Simulation summary

Formula & System & Theory & Remark & Result \\
\hline
Ir (single atom) / free-standing pristine 1L 1T-PtS$_{2}$ & - & r²SCAN+rVV10 & not checked against measurements & cross-layer diffusion barrier from the global-minimum site 3.23 eV \\
α-cristobalite SiO2(101) with 4.9 Si-CH3 per nm² & band of the Si-C stretch of CH3 bonded to Si (mixed with the motion of the slab's own bonds; 8 modes per cell), 1.6 nm² supercell & GGA-PBEsol & - & mean bond length ⟨r⟩ of the stretching bonds 1.848 Å \\